Simulation summary

We ran r2SCAN ΔSCF on an O self-interstitial paired with Cl substituting for O in m-zirconium oxide (charge -1, on the O site with 3 Zr at 2.05 to 2.16 Å, atom: Cl with 4 Zr at 2.47 to 2.84 Å and 10 O at 2.53 to 3.05 Å, part of the defect) (remark: such values missed their lab check, which had only other elements) and found that its Cl 2p BE shift referenced to the chlorine-on-oxygen defect with charge +1 is -0.64 eV, its initial-state component of the Cl 2p XPS chemical shift, referenced to chlorine substituting for oxygen in the +1 charge state is -0.54 eV and its Cl 2p XPS shift due to final-state effects (referenced to chlorine substituting for oxygen in the +1 charge state) is -0.10 eV.
We ran ωB97M-V without VV10//ωB97X-D3(BJ) on gaseous ClO (name: chlorine monoxide) and found that its permanent dipole moment (PDM) is 1.32 D.
We ran PBE0-D3(BJ) on the gas-phase reaction AlCl3(PH3) → AlCl3 + PH3 (remark: this method missed its lab check) and found that its bond dissociation energy at 298 K (as an enthalpy) is 85.6 kJ mol⁻¹ and its entropy of reaction at 298 K and 1 bar is 137 J/(mol K).
When the reaction HfCl4 → HfCl4 (which only trades Cl with the surface, and is left with no bond to it) on Si(100)-(2×1) with two Cl per dimer, one on each dimer atom (supercell area 1.18 nm², p_gas = 10 Pa) is calculated with transition-state theory on optB88-vdW//r2SCAN+rVV10 (remark: r2SCAN+rVV10 missed its lab check on sticking probabilities; a product has no bond to the surface, and might desorb; the product can fall back, so it assumes a further step that takes 1 s), the log10 of the site-normalised net rate (s⁻¹) at 150 °C, parallel reactions not considered is -8.2, the log10 of the site-normalised net rate (s⁻¹) at 250 °C, parallel reactions not considered is -8.9, the log10 of the site-normalised net rate (s⁻¹) at 350 °C, parallel reactions not considered is -9.5 and the log10 of the site-normalised net rate (s⁻¹) at 450 °C, parallel reactions not considered is -9.8.
We ran r2SCAN+rVV10 on an unsupported (100) thin film of I41/amd anatase TiO2 with a thickness of 8 metal-atom layers (2×1 slab model with a 72 Å² cross section, 4 HF added to each of its two faces) (remark: not checked against measurements) and found that its interlayer spacing between cation layers 1 and 2 (numbered from the surface, averaged over both faces) is 1.945 Å, its interlayer spacing between cation layers 2 and 3 (numbered from the surface, averaged over both faces) is 1.847 Å, its interlayer spacing between cation layers 3 and 4 (numbered from the surface, averaged over both faces) is 1.926 Å and its interlayer spacing between cation layers 4 and 5 (numbered from the surface, averaged over both faces) is 1.855 Å.
We ran LAK on r2SCAN geometries on an O atom (bonded to 2 In, 1 Ga and 1 Zn; 3.50 Å from the defect) at interstitial H (charge -1; as a hydroxyl; nearest metals Ga at 2.5 Å, Ga at 2.6 Å, In at 2.7 Å, In at 2.7 Å and In at 2.8 Å) in a-In–Ga–Zn–O with cation ratio In:Ga:Zn = 2:1:1 (remark: such values missed their lab check; a learned potential made the glass; metals trap two of the electrons, and in HSE06 such forms are almost never as stable as charge +1; includes a lasting rearrangement of the glass) and found that its ¹⁷O quadrupole coupling constant (C_Q) is -2.88 MHz.
When the [Ge(C4H4O6)(OH)2(H2O)] species in an aqueous medium (trigonal bipyramidal, singlet, ligand bound by 1 alcohol O and 1 carboxyl O, protonated at alcohol O and carboxyl O; ligand, in any protonation state: L-tartrate) is calculated with ωB97M-V/SMD//B3LYP-D4 with 12 explicit outer waters, the total charge on the outer waters from IAO population analysis is 0.10 e.
We ran HSE06-D3//r2SCAN+rVV10 on tetramethylethylenediamine adsorbed on hydroxylated α-Al2O3(0001), with 15.3 bridging OH per nm² (adsorbed as the whole molecule, 0.73 per square nanometre) (remark: not checked against measurements) and found that its E_ad (negative values indicate attraction to the surface) is -1.24 eV.
We ran HSE06+rVV10 on r2SCAN+rVV10 geometries on one yttrium atom on an unsupported, defect-free monolayer of 1T-SnS2 (remark: the same calculation in r2SCAN+rVV10 missed its lab check; a lower path may be missing; may not be converged) and found that its ΔE_TS for atom permeation, referenced to the gas-phase atom is -3.79 eV.
When CH3 on CH3-precovered Mo(110) (precoverage 5.3 nm⁻²) (1.12 nm² of surface per periodic cell) is calculated with r2SCAN+rVV10//rev-vdW-DF2 (remark: the same calculation in rev-vdW-DF2 missed its lab check on clean surfaces), the adsorption energy, with more negative values meaning stronger binding is -1.81 eV and the coverage-induced change in adsorption energy from the clean surface (positive if weaker) is 0.84 eV.
When gaseous CrO(OH)⁻ (anion of: hydroxooxochromium) is calculated with ωB97M-V//ωB97X-D3(BJ), the lowest-energy spin multiplicity is 5.
When monoclinic (P21/c) ZrO2 with Ti on 6.25% of the cation sites (clamped to the polar phase's (001) plane at +2% biaxial strain, in its own lowest orientation, one quasi-random Zr30Ti2O64 cell) is calculated with r2SCAN meta-GGA (remark: not checked against measurements), the pseudocubic short-axis length is 5.143 Å, the length of the middle pseudocubic axis is 5.154 Å and the pseudocubic long-axis length is 5.394 Å.
When the band of the rock of CH3 bonded to C (mixed with the C-C stretch of CH2 bonded to C and Si; C-C stretch of CH3 bonded to C; the lower in wavenumber of 2 such; one mode per cell) at the reacting site after the step N-H* + Si(nPr)Cl3 → N-Si(nPr)Cl2* + HCl on β-Si3N4(0001) with 6.0 NH2/nm² and 6.0 NH/nm² (cell covering 1.5 square nanometres) is calculated with rev-vdW-DF2 (remark: not checked against measurements; the product may have lower forms), the IR band intensity per simulation cell (electric field along the surface normal) is 0.0 km/mol.
We ran B3LYP-D4/C-PCM with 12 explicit outer waters on the dication [Fe(C2H3N3)(OH)(H2O)4]²⁺ in water (octahedral, sextet, ligand bound by 1 ring N, protonated at ring N; ligand, in any protonation state: 1,2,4-triazole) and found that its average Fe–N bond distance to the ligand ring is 2.112 Å, its Fe–O(H) bond length (avg.) is 1.850 Å, its mean Fe–O(water) bond distance is 2.123 Å, its number of H-bonds donated to outer-shell waters is 10 and its no. of H-bonds accepted from outer H₂O is 3.
We ran r2SCAN meta-GGA on an O atom (bonded to 3 Ga; 3.77 Å from the defect) at interstitial H (charge -1; as H on metal; nearest metals Zn at 1.6 Å, In at 1.9 Å, In at 3.0 Å, Zn at 3.3 Å and Zn at 3.3 Å) in a-In–Ga–Zn–O with cation ratio In:Ga:Zn = 2:2:1 (remark: not checked against measurements; a learned potential made the glass; usually not the lowest form at this charge; includes a lasting rearrangement of the glass; without the cell's charged background, about 0.2 eV higher per unit of positive charge; with the core hole its sign may differ) and found that its initial-state O 1s core-level binding energy shift relative to the O average in the defect-free film is 0.70 eV and its initial-state chemical shift of the O 1s XPS binding energy from the same atom's defect-free value is 0.15 eV.
We ran rev-vdW-DF2 on Si substituting for S in free-standing monolayer 2H-WS2 (remark: such values missed their lab check) and found that its (2−/−) defect level above the top of the valence band is 2.26 eV, its (2−/−) defect level below the bottom of the conduction band is -0.40 eV and its ε(-1/-2) − E_vac is -3.66 eV.
When AlN (wurtzite), Zn content 25% and W content 8.33% of cation sites (stress-free, Al32Zn12W4N48 SQS supercell, one configuration) is calculated with r2SCAN+rVV10 (remark: the gap is narrow, which makes responses unsure), the effective polar phonon frequency perpendicular to c is 561 1/cm and the effective polar phonon frequency parallel to c is 536 1/cm.
When the reaction Al(CH3)2(Cp)* → Al(CH3)2* + (Cp)* on Al/Co-terminated CoAl(110) is calculated with rev-vdW-DF2 (remark: this method puts whole depositions too far uphill), the reaction energy E_rxn, non-interacting separate adsorbates is -0.57 eV.
We ran LAK + Boltzmann transport with a constant mean free path on SrPd2Bi2 [P4/nmm] (structure optimized with r2SCAN) (remark: the same calculation in r2SCAN missed its lab check; without dispersion, so weakly bound layers or chains may lie too far apart; a component's sign depends on the scattering that is assumed; so anisotropic that a polycrystal's value can lie far from the mean) and found that its ordinary Hall coefficient R_0 at 295 K in a weak field parallel to a (negative for electron-like carriers) is 3.40 ×10⁻¹⁰ m³/C, its low-field ordinary R_H (295 K, H ∥ c) is 1.02 ×10⁻¹⁰ m³/C and its ordinary ⟨R_H⟩ (295 K, B → 0, orientation average) is 2.61 ×10⁻¹⁰ m³/C.
We ran transition-state theory on HSE06-D3(BJ)//r2SCAN+rVV10 on the reaction CH3S* + H* → MeSH at a full inhibitor layer of methanethiol (bound by MeSH + OH* → CH3S* + H2O; 3.3 per nm²) on amorphous HfO2 with 6.7 OH per nm² (1.19 nm² cell) (remark: r2SCAN+rVV10 missed its lab check on layers' densities and losses; an unconfirmed saddle; one patch of a glass that a learned potential made; with estimated vibrations) and found that its log10 of the site-normalised net rate (s⁻¹) at 150 °C, parallel reactions not considered is -9.0, its log10 of the site-normalised net rate (s⁻¹) at 250 °C, parallel reactions not considered is -4.0, its log10 of the site-normalised net rate (s⁻¹) at 350 °C, parallel reactions not considered is -0.6 and its log10 of the site-normalised net rate (s⁻¹) at 450 °C, parallel reactions not considered is 1.8.
When the gas-phase dissociation Si(nPr)(OMe)⁻ → Si(nPr) + OCH3⁻ is calculated with ωB97M-V//ωB97X-D3(BJ) (remark: not checked against measurements), the dissociation energy at 0 K is 3.31 eV.
When the gas-phase dissociation AlH(nBu) → Al(nBu) + H is calculated with B2GP-PLYP-D3(BJ)//ωB97X-D3(BJ) (remark: not checked against measurements), the D_0 is 1.99 eV.
We ran transition-state theory with Eckart tunneling on ωB97M-V//ωB97X-D3(BJ) on the abstraction MoOCl4(g) + H(g) → MoOCl3(g) + HCl(g) (remark: not checked against measurements) and found that its high-pressure-limit log₁₀(reaction efficiency per collision) at 100 °C is -2.4, its high-pressure-limit log₁₀(reaction efficiency per collision) at 200 °C is -2.2, its high-pressure-limit log₁₀(reaction efficiency per collision) at 300 °C is -2.0 and its high-pressure-limit log₁₀(reaction efficiency per collision) at 400 °C is -1.9.
When an O atom (bonded to 1 In and 3 Zn; 3.63 Å from the defect) at interstitial H (charge +1; as a hydroxyl; nearest metals Zn at 2.3 Å, Zn at 2.5 Å, In at 2.5 Å, In at 2.7 Å and In at 2.9 Å) in amorphous In-Ga-Zn oxide (In:Ga:Zn = 5:1:6) is calculated with r2SCAN meta-GGA (remark: such values missed their lab check; a learned potential made the glass), the ¹⁷O quadrupole coupling constant (C_Q) is 2.25 MHz and the EFG asymmetry parameter η is 0.77.